First-principles data

Q: What does r²SCAN+rVV10 give for the reaction Hf-O + H2O → Hf-OH + H-O of one molecule with one Hf-O bond in a-HfO2 (single 2.08 Å bond picked for low TS energy, attacked Hf 6-fold coordinated by O, leaving O 3-fold coordinated by Hf with its other bonds at 106° and 147° to this one) (remark: this method missed its lab check on reaction energies; a learned potential made the glass; other bonds change too; the search is unsure in glasses with a metal; the attacked bond doesn't fully break)?
A: The reaction energy (from the free gas and the empty glass, negative if favourable) is -0.86 eV.